Formula	Symmetry	Functional	Remark	Enthalpy of formation [eV atom⁻¹]
HfSn2S3Se3	R3	LDA	doubtful: it includes the strain energy of another functional's geometry	-0.7
TiWO5	Pmm2	HSE06	doubtful: it includes the strain energy of another functional's geometry	-2.5
Ti4NbGa3	I4/mcm	r2SCAN+D3(BJ)-ATM	doubtful: it includes the strain energy of another functional's geometry	-0.5
V4Al3	I4/mmm	SevenNet-l3i5 (machine-learned potential)	-	-0.2